Calculated properties

Na3Th(CO3)4 (space group R32, No. 155) / HSE06 / calculated band gap 2.04 eV
Nb2Ir2GaSb (space group I-42d, No. 122) / HSE06 / calculated band gap 0.97 eV
CdMn5Cl12 (space group C2/m, No. 12) / r²SCAN+U+rVV10 / calculated band gap 3.97 eV
NbRu4Ga3 (space group Pmmm) / r2SCAN / calculated band gap 0.00 eV
BiBrCl4 (space group C2/c, No. 15) / HSE06 / calculated band gap 3.54 eV
KLiFeBr5 (space group C2/c, No. 15) / HSE06 / calculated band gap 2.48 eV
Li5FeSi2O8 (space group C2, No. 5) / HSE06 / calculated band gap 4.02 eV
K3DyY2S6 (space group C2/m, No. 12) / r²SCAN+rVV10 (remark: 4f levels left out) / calculated band gap 2.66 eV